compound	system	functional	remark	result
bare Cu(111)	O atom (bonded to 3 Cu of the surface) of adsorbed atomic O, coverage 1.14 per nm²	r2SCAN on r2SCAN+rVV10 geometries	-	Bader atomic charge q(O) in the electronic ground state -0.97 e; Bader charge on O in the core-hole state, including the charge of the hole -0.72 e; adsorbate Bader electron gain in the core-hole state (overstates charge transfer) 0.76
SiH2N(CH3)2 adsorbed on the Mo (110) facet	-	rev-vdW-DF2	-	net Bader charge of the adsorbate -0.43 e; adsorption-induced work function shift Δφ for a surface area of 1.12 nm² per adsorbate -0.65 eV; largest harmonic frequency of the adsorbed species 2995 cm-1
(101)-oriented alpha-cristobalite SiO2 with 4.9 Q3 Si-OH surface sites per nm²	band of the O-H stretch of hydrogen-bonded OH bonded to Si (the highest in wavenumber of 3 such; one mode per cell) at the reacting site after the step O-H* + Si(nPr)(OMe)3 → O-Si(nPr)(OMe)2* + MeOH, in-plane cell area of 1.6 nm²	rev-vdW-DF2	the product may have lower forms	mean bond distance of the stretching bonds 0.985 Å
MgO in the rock-salt structure	(001) film clamped to the lattice of NbN, space group I4/mmm, pseudocubic axes a ≤ b, single domain at 0 K and fixed strain	r2SCAN+rVV10 with PBEsol's Born charges and ε∞	not checked against measurements; r2SCAN+rVV10 misses the rise in permittivity seen in real (Be,Mg)O films	avg. static dielectric constant κ 16.0; out-of-plane ε(0) 6.75; total (electronic + ionic) dielectric constant along a 20.6; static εr along b 20.6; total (ionic + electronic) dielectric constant in the c direction 6.75